First-principles data

crystal; symmetry; system; experimental value; method; remark; ΔH_f [eV per atom]
SnTiSe2Te2; -; isolated sheet; -; MACE-MPA-0 (machine-learned potential); -; -0.6
Ni2Si; Pnma; -; formation enthalpy -33.6 kcal/mol (298 K); PBEsol; -; -0.6
AgAl5Cu; P-6m2; -; -; SevenNet-0 (machine-learned potential); -; 0.0
W2CaSrO6; P4/mmm, #123; -; -; PBE; doubtful: it includes the strain energy of another functional's geometry; -2.4